hybrid DFT (HSE06) run on 4H-silicon carbide (space group P63mc), defect pair of vanadium at the silicon position and chlorine at the carbon position, ground-state configuration in each charge state (remark: the spin is unsure; not checked against measurements) finished: (+/2+) double donor level above the valence band = 2.18 eV, pressure coefficient of ε(+2/+1) − EV = 9 meV/GPa, pressure derivative of the (+2/+1) level depth below the conduction-band minimum = -6 meV/GPa
hybrid DFT (HSE06) run on Ga7AlAs8 (space group F-43m), Pb on Al's site, an ordered alloy (remark: spin-orbit coupling matters here, and is left out; this method missed its lab check) finished: (0/+) donor level above the valence band = 1.44 eV, donor ionization energy (0/+) = 0.04 eV
DD-RSH-CAM run on ordered ZnSe0.25S0.75 (space group P-43m), rhenium at the zinc position, alloy with ordered site occupancies (remark: spin-orbit coupling matters here, and is left out; less sure for a partly filled d or f shell) finished: acceptor ionization energy (-/0) = 3.53 eV, (-/0) acceptor level below the conduction band = 0.17 eV
HSE06 on r2SCAN geometries run on nickel interstitial in amorphous GeO2, average of the lowest-energy sites of the cells (remark: not checked against measurements; a learned potential made the glass; charge or spin leaves the guest in some cells; an electronic state is unsure; inside a band) finished: acceptor ionization energy (-/0) = 5.43 eV
DFT (r2SCAN) run on cobalt interstitial in amorphous TiSi2O6, average of the lowest-energy sites of the cells (remark: not checked against measurements; a learned potential made the glass; charge or spin leaves the guest in some cells; an electronic state is unsure) finished: acceptor ionization energy (-/0) = 3.68 eV
hybrid DFT (HSE06) run on ordered Mg0.125Zn0.875Se (space group F-43m), lead at the magnesium position, alloy with ordered site occupancies (remark: spin-orbit coupling matters here, and is left out; the host's gap may be too narrow) finished: (+/2+) double donor level above the valence band = 0.63 eV, (+/2+) double donor level below the conduction band = 1.86 eV, (0/+) donor level above the valence band = 1.16 eV, donor ionization energy (0/+) = 1.33 eV
hybrid DFT (HSE06) run on ordered Mg0.75Cd0.25Te (space group P-43m), ruthenium at the magnesium position, alloy with ordered site occupancies (remark: spin-orbit coupling matters here, and is left out; less sure for a partly filled d or f shell; the host's gap may be too narrow) finished: (+/2+) double donor level above the valence band = 0.31 eV, (+/2+) double donor level below the conduction band = 2.44 eV, (0/+) donor level above the valence band = 0.69 eV, donor ionization energy (0/+) = 2.06 eV, acceptor ionization energy (-/0) = 1.72 eV, (-/0) acceptor level below the conduction band = 1.04 eV
DD-r2SCAN run on aluminum nitride (AlN), defect pair of titanium at the aluminum position and scandium at the aluminum position, ground-state configuration in each charge state (remark: its two charges lie on unlike sites or axes; not checked against measurements) finished: acceptor ionization energy (-/0) = 5.28 eV, pressure coefficient of ε(0/-1) − EV = 14 meV/GPa, pressure derivative of the (0/-1) level depth below the conduction-band minimum = 30 meV/GPa
hybrid DFT (HSE06) run on indium gallium zinc oxide (ZnInGaO4) (space group R3m), barium at the gallium position (remark: the carriers may be the host's own; a charge may not be stable; the host's gap may be too narrow; not checked against measurements) finished: (0/+) donor level above the valence band = 0.43 eV, donor ionization energy (0/+) = 2.63 eV
DD-RSH-CAM run on zinc(II) selenide (ZnSe), molybdenum at the zinc position (remark: less sure for a partly filled d or f shell) finished: (+/2+) double donor level above the valence band = 0.91 eV, (+/2+) double donor level below the conduction band = 2.17 eV
DFT (r2SCAN) run on zinc blende boron arsenide, manganese at the boron position, total magnetic moment 4 μB for q = 0 and 5 μB for q = -1 (remark: this method missed its lab check) finished: acceptor ionization energy (-/0) = 0.47 eV, (-/0) acceptor level below the conduction band = 0.90 eV
DFT (r2SCAN) run on anatase titania (space group I41/amd), cobalt at the titanium position, total magnetic moment 3 μB for q = +2 and 2 μB for q = +1, metastable configuration at q = +2 (remark: the same atoms are lower as another defect; the host itself traps this carrier about as well; this method missed its lab check) finished: (+/2+) double donor level above the valence band = 0.08 eV, (+/2+) double donor level below the conduction band = 2.44 eV